{"formula": "La-doped rutile TiO₂ with 2 La replacing Ti and 1 O vacancy per 8 formula units", "case": "most stable ordering in the search, (110) layer under 0% equibiaxial strain, P1 phase, a ≤ b along the ideal rutile axes, evaluated for one domain at constant strain and 0 K", "xc": "DFT (PBEsol)", "remark": "the same calculation in r2SCAN+rVV10 missed its lab check; the rutile cell is partly reconstructed; for one orientation of the dopants; undoped rutile TiO2 comes out much too soft", "lowest principal static dielectric constant": 13.6, "second-largest principal static dielectric constant": 33.6, "maximum static dielectric eigenvalue ε_max": 34.4}
{"formula": "(0001) face of alpha-quartz SiO₂ bearing 9.7 fluorine atoms per square nanometer", "case": "etch step (*O)2SiF2 + HF(g) + HF(g) → (*O)SiF3 + *OH + HF(g) (HF breaking the Si-O back bond, with a second HF as the proton's relay), periodic slab with a lateral area of 1.44 nm²", "xc": "transition-state theory on HSE06-D3(BJ)//r²SCAN+rVV10 with a ωB97M-V cluster correction", "remark": "r2SCAN+rVV10 missed its lab check on barriers", "log10 of the rate constant in s⁻¹ for reaction from the adsorbed state at 25 °C": -7.3, "log10 of the rate constant in s⁻¹ for reaction from the adsorbed state at 250 °C": 0.1, "log10 of the rate constant in s⁻¹ for reaction from the adsorbed state at 600 °C": 3.9}
{"formula": "the reaction SiH3I* → SiH3* + I* on Si-terminated NiSi2(111)", "xc": "RPBE//rev-vdW-DF2", "remark": "not checked against measurements", "Δ_rE for separately adsorbed species [eV]": -0.88}
{"formula": "InGaZnO₄ (amorphous, low density, 5.24 g/cm³)", "case": "O atom (bonded to 4 In; to 3 In without the defect; 3.48 Å from the defect) at an O vacancy (charge 0; the missing O was bonded to 2 In and 1 Ga; nearest metals In at 1.7 Å, In at 1.8 Å, Ga at 2.2 Å, Ga at 2.9 Å and In at 3.4 Å)", "xc": "r2SCAN meta-GGA", "remark": "such values missed their lab check; a learned potential made the glass", "electric quadrupole coupling constant C_Q of the O-17 nucleus [MHz]": 2.32, "η_Q": 0.65}
{"formula": "cubic diamond (carbon)", "case": "Cᵢ, lowest formation energy configuration for each q", "xc": "HSE06 hybrid DFT", "hydrostatic strain-induced shift in formation energy for charge state q = -1 at ΔV/V = -1.5%, with E_F at the valence band maximum [meV]": 477, "hydrostatic strain-induced shift in formation energy for charge state q = -1 at ΔV/V = +1.5%, with E_F at the valence band maximum [meV]": -466, "E_f(ε) − E_f(0) for charge state q = -1 with E_F at the VBM, biaxial strain ε = -2% in the (001) plane, most favorable orientation [meV]": 145, "E_f(ε) − E_f(0) for charge state q = -1 with E_F at the VBM, biaxial strain ε = +2% in the (001) plane, most favorable orientation [meV]": -1911, "ΔE_form (-1% strain, uniaxial stress ∥ [110], q = -1, E_F at VBM, most stable orientation) [meV]": 15, "ΔE_form (+1% strain, uniaxial stress ∥ [110], q = -1, E_F at VBM, most stable orientation) [meV]": -483}
{"formula": "free-standing α-Al₂O₃ in the corundum structure (R3̄c, (112̄0) slab, thickness = 6 cation layers)", "case": "indexing cell 4.8 Å × 4.8 Å × 13.0 Å, HF uptake of 2 per 36 Å² per side", "xc": "PBEsol on r²SCAN+rVV10 geometries", "remark": "not checked against measurements; sensitive to the arrangement of H", "magnitude of the vacuum-level offset between the two faces [eV]": 0.00}
{"formula": "bond-breaking step C₂H₂* → CHC* + H* on oxygen-precovered molybdenum (110), 10.7 O nm⁻²", "case": "simulation cell of 1.12 nm² in the surface plane", "xc": "r²SCAN+rVV10//rev-vdW-DF2", "remark": "not checked against measurements; the layer rearranges into a lower form than its reference; the layer has a lower arrangement that the search missed", "Δ_rE for separately adsorbed species [eV]": 0.60}
{"formula": "diamond cubic Si", "sg": "Fd-3m", "case": "interstitial Ta, net spin 2 μB at charge +1 and 1 μB at charge 0", "xc": "HISS", "remark": "the spin is unsure; from an extrapolated curve; such barriers missed their lab check, and real ones can be far lower", "classical activation energy for electron capture at charge +1, from the CC diagram [eV]": 0.63, "classical activation energy for hole capture at charge 0, from the CC diagram [eV]": 2.26}
{"formula": "2L-PtS₂ (antiparallel, AbC AcB → AbC BaC sliding)", "case": "under +2% biaxial strain, stacking listed bottom to top, anions in uppercase", "xc": "rev-vdW-DF2", "remark": "not checked against measurements; sensitive to the choice of valence shells", "formation energy of a shear domain wall within the FK model [eV/nm]": 0.968, "FK-model line energy of a tensile stacking boundary [eV/nm]": 1.554, "Frenkel–Kontorova soliton width for a tensile wall [nm]": 4.79}
{"formula": "the 180° domain wall on (110) in polar orthorhombic (Pca21) ZrO2", "case": "with the tetragonal pattern reversed and the polar layers shifted by half a cell", "xc": "HSE06 on r²SCAN+rVV10 geometries", "remark": "not checked against measurements", "calculated band-gap energy (of a single domain, on the supercell's k-mesh) [eV]": 5.57, "calculated band-gap energy (with the walls, on the supercell's k-mesh) [eV]": 5.34, "VBM position relative to the single-domain VBM [eV]": 0.18, "conduction band offset relative to a single domain [eV]": -0.05}
{"formula": "CH₃ adlayer on the Al/Sc-terminated Al₃Sc(111) surface", "case": "simulation cell of 1.16 nm² in the surface plane", "xc": "RPBE//rev-vdW-DF2", "remark": "not checked against measurements", "integral adsorption energy per adsorbate at 0.9 nm⁻² (negative if bound) [eV]": -1.65, "integral adsorption energy per adsorbate at 3.4 nm⁻² (negative if bound) [eV]": -1.67, "integral adsorption energy per adsorbate at 5.2 nm⁻² (negative if bound) [eV]": -1.55, "integral adsorption energy per adsorbate at 6.9 nm⁻² (negative if bound) [eV]": -1.48, "integral adsorption energy per adsorbate at 8.6 nm⁻² (negative if bound) [eV]": -1.32, "integral adsorption energy per adsorbate at 10.3 nm⁻² (negative if bound) [eV]": -1.21}
{"formula": "O-deficient, N-doped monoclinic HfO₂ (P21/c), 6.25% of anion sites holding N and 3.12% of O sites empty for charge neutrality", "case": "Hf₃₂O₅₈N₄ periodic cell, no epitaxial constraint, relaxed lattice", "xc": "r²SCAN+rVV10", "beta angle of the monoclinic unit cell [deg]": 99.5, "volume per cation [Å3]": 34.47}
{"formula": "isolated neutral Ar–W atom pair", "case": "lowest-lying state found, unrestricted orbitals", "xc": "scalar-relativistic CCSD(T)", "remark": "unlike r2SCAN's", "number of excess majority-spin electrons at a distance of 1.2 Å": 0.00, "number of excess majority-spin electrons at a distance of 2.2 Å": 4}
{"formula": "HCl-adsorbed GaN(101̄0) (surface density 3.0 HCl nm⁻², no preadsorbed species)", "case": "lateral cell area of 0.99 nm²", "xc": "HSE06//r²SCAN+rVV10", "HOMO level of the slab's upper half relative to vacuum [eV]": -7.53, "E_CBM − E_vac for the slab's top half [eV]": -3.75}
{"formula": "AlH(CH₃)₂ + HI → AlH(CH₃)I + CH₄ protolysis transition state in the gas phase", "case": "singlet pathway", "xc": "ωB97X-D3(BJ)", "imaginary frequency ν‡ (absolute value) [cm^-1]": 551, "Hirshfeld charge of the first reactant fragment [e]": -0.08}
{"formula": "*CHOH → *HCO + *H over Ru(101̄5)", "xc": "harmonic transition-state theory on r²SCAN+rVV10//rev-vdW-DF2", "remark": "the same calculation in rev-vdW-DF2 missed its lab check on barriers", "log10 k_f(200 °C) in s⁻¹": 7.6, "log10 k_f(300 °C) in s⁻¹": 8.5, "log10 k_f(400 °C) in s⁻¹": 9.2, "log10(k_rev/s⁻¹) at 300 °C, per site at unit coverages": -1.2}
{"formula": "clean (0001) surface of cobalt", "case": "HfCl4 adsorbed on a full inhibitor layer of acetylacetone (enol) (bound by Hacac → C5H7O2* + ½ H2; 2.7 per nm²), less one molecule per cell,, cell footprint 1.47 nm², gas pressure set to 10 Pa", "xc": "transition-state theory on r²SCAN+rVV10", "remark": "not checked against measurements; with estimated vibrations", "log10 of the equilibrium fractional coverage of the molecular (non-dissociated) precursor state at 250 °C, ignoring its reactions": 0.0}
{"formula": "gas-phase reaction AsH3 → AsH + H2", "xc": "ωB97M(2)//PBE0-D3(BJ)", "remark": "not checked against measurements", "heat of reaction at 298 K (ΔH, negative if exothermic) [kJ mol⁻¹]": 170.7}
{"formula": "transition state in the aqueous cleavage of the Hf-O bond of Hf(OH)3-OZr(OH)3 (a cluster model of doped or mixed HfO2) by acid hydrolysis with H3O⁺", "case": "3 further explicit waters, etchant at 1 mol/L, hydrolysis; at this point: Hf-O breaks", "xc": "ωB97M-V/SMD//B3LYP-D4", "Wiberg bond order (WBO) of the hafnium–oxygen bond to the leaving group": 0.06, "intrinsic atomic orbital partial charge on the central hafnium atom [e]": 1.83, "IAO partial charge of the leaving oxygen atom [e]": -0.83}
{"formula": "gas-phase dissociation SeH(SMe) → SeH + SMe", "xc": "B2GP-PLYP-D3(BJ)//ωB97X-D3(BJ)", "remark": "not checked against measurements", "bond dissociation energy (BDE) at 0 K [eV]": 2.28}
{"formula": "gas-phase dissociative ionization e⁻ + dmap → (CH3)2NCH2CHCH3⁺ (rearranged) + O + 2 e⁻", "case": "parent molecule: 1-dimethylamino-2-propoxyl radical", "xc": "PBE0-D3(BJ)//ωB97X-D3(BJ)", "remark": "not checked against measurements", "thermochemical threshold at 0 K [eV]": 8.93}
{"formula": "Si0.5Ge0.5(100)-(2×1), with one H on each dimer atom", "case": "etch step (*Ge)(*Si)Si(OH)2 + H2O(g) → (*Ge)Si(OH)3 + *SiH (H2O breaking the Si-Si back bond; once the site has reacted with 1 H2O), at the Si that starts bonded to O at 1.64, O at 1.65, Si at 2.36 and Ge at 2.41 Å, whose 2.36 Å bond breaks, 1.22 nm² cell", "xc": "r²SCAN+rVV10", "remark": "one random arrangement of the alloy", "ΔE_ZPE, adsorbed reactant to TS [eV]": -0.03, "change in zero-point energy from the separated reactants to the transition state [eV]": 0.08, "ZPE correction to E_ads (before reaction) [eV]": 0.1, "ZPE correction to the reaction energy (separated reactants → product) [eV]": 0.02}
{"formula": "bixbyite In2O3", "sg": "Ia-3", "case": "vacancy of In, charge +2, spin 3/2, on the In site with 6 O at a mean 2.19 Å, about C2 symmetry, nucleus: In with 6 O at 2.10 to 2.27 Å, 2.27 Å from the atom with the most spin, mean of 2 alike", "xc": "HSE06 hybrid DFT", "remark": "a lower, rearranged state exists; the state is in doubt; the ground state is unsure", "C_Q(¹¹⁵In) [MHz]": 125, "quadrupolar asymmetry parameter η_Q": 0.71, "local spin population from Voronoi analysis [electrons]": -0.004, "s contribution to the site's PAW-sphere spin magnetisation [electrons]": -0.004, "site-projected net spin of p character (PAW sphere) [electrons]": -0.004, "integrated d spin density inside the atomic PAW sphere [electrons]": 0.001}
{"formula": "m-hafnia", "case": "Co(Hf), charge -2, spin 3/2, about C1 symmetry, nucleus: O with 3 Hf at 2.09 to 2.20 Å and 1 Co at 2.27 Å, 2.27 Å from the atom with the most spin", "xc": "HSE06 hybrid DFT", "¹⁷O HFC principal value A_ii (lowest in magnitude) [MHz]": -6.09, "intermediate-magnitude principal value of the ¹⁷O hyperfine tensor [MHz]": -6.24, "¹⁷O A-tensor eigenvalue of largest magnitude [MHz]": -13.1, "core correction A_1c to the ¹⁷O Fermi-contact hyperfine coupling [MHz]": 1.20}
{"formula": "β-Si₃N₄(0001) with surface densities of 6.0 nm⁻² for NH₂ and 6.0 nm⁻² for NH", "case": "band of the torsion of CH3 bonded to N (the lower in wavenumber of 2 such; one mode per cell) at the reacting site after the step N-H* + HfCp(NMe2)3 → N-Hf(C5H5)(NMe2)2* + HNMe2, lateral cell size 1.5 nm²", "xc": "DFT (PBEsol)", "remark": "not checked against measurements; the product may have lower forms; less sure, as it couples to atoms that were held; rough, from few k-points", "total in-plane IR intensity per cell (both components added) [km/mol]": 4.1}
{"formula": "disilicon dinitride oxide (Si₂N₂O)", "sg": "Cmc2₁", "case": "O(N)–Hᵢ complex, charge -1, spin 1/2, about C1 symmetry, nucleus: N with 3 Si at 1.69 to 1.82 Å, 1.82 Å from the atom with the most spin", "xc": "HSE06 hybrid DFT", "remark": "this charge is never the stable one", "site-projected net spin of p character (PAW sphere) [electrons]": 0.054}
{"formula": "amorphous HfO₂ MIM capacitor with Ru(0001) electrodes", "case": "O vacancy (2.2 Å into the amorphous HfO2 from the electrode's outer plane; nearest its centre are O at 1.6 Å, Hf at 2.0 Å and O at 2.1 Å) in a stack", "xc": "PBEsol on r²SCAN geometries", "remark": "atoms' shifts narrowly missed their lab check; one small model of the interface; the stack has a lower, rebuilt form; includes a wider rearrangement of the stack", "defect-induced O 1s BE shift in the initial-state approximation (one atom, 1.6 Å from the defect center) [eV]": -0.18, "defect-induced Hf 4f BE shift in the initial-state approximation (one atom, 2.0 Å from the defect center) [eV]": 0.23, "defect-induced O 1s BE shift in the initial-state approximation (one atom, 2.1 Å from the defect center) [eV]": 0.46, "defect-induced Hf 4f BE shift in the initial-state approximation (one atom, 2.2 Å from the defect center) [eV]": -0.19, "defect-induced Ru 3d BE shift in the initial-state approximation (one atom, 2.2 Å from the defect center) [eV]": -0.31, "defect-induced O 1s BE shift in the initial-state approximation (one atom, 2.6 Å from the defect center) [eV]": 0.11}
{"formula": "an isolated pair of neutral Ge and Ta atoms", "case": "lowest electronic state found, relative to the separate atoms", "xc": "scalar-relativistic Hartree-Fock", "remark": "not checked against measurements", "two-body interaction energy at 0.8 Å separation [eV]": 467.7, "two-body interaction energy at 0.9 Å separation [eV]": 286.1}
{"formula": "gas-phase reaction HfCl3(OtBu) → HfCl3(OH) + Me2C=CH2", "xc": "ωB97M-V//PBE0-D3(BJ) in PySCF", "remark": "not checked against measurements", "one-step enthalpy of the transition state relative to the reactants at 298 K [kJ mol⁻¹]": 207.6}
{"formula": "SiOC(CF₃)(CHC(CF₃)(O))* dissociation to Si* + hfac* on the (211) facet of iridium", "case": "hfac: hexafluoroacetylacetonate", "xc": "harmonic transition-state theory on r²SCAN+rVV10//rev-vdW-DF2", "remark": "the same calculation in rev-vdW-DF2 missed its lab check on barriers", "log10 k_f(200 °C) in s⁻¹": -1.5, "log10 k_f(300 °C) in s⁻¹": 1.2, "log10 k_f(400 °C) in s⁻¹": 3.1, "log10(k_rev/s⁻¹) at 300 °C, per site at unit coverages": 4.4}
{"formula": "AlN", "case": "Bi at the Al position, defect charge q = 0, n_def = 1 × 10^20 cm^-3, T = 300 K, RTA solution", "xc": "r²SCAN + T-matrix and Boltzmann transport", "remark": "this method missed its lab check", "upper cutoff frequency for 50% of the cumulative phonon thermal conductivity [THz]": 7.1, "phonon mean-free-path threshold below which 50% of heat conduction occurs [nm]": 47}
{"formula": "amorphous In-Ga-O with In:Ga = 3:1", "case": "O atom (bonded to 4 In at 2.18 to 2.31 Å) (the lower in coupling of 2 such), no defects, quench #2", "xc": "r²SCAN with semicore states", "remark": "such values missed their lab check; a learned potential made the glass", "electric quadrupole coupling constant C_Q of the O-17 nucleus [MHz]": -2.61}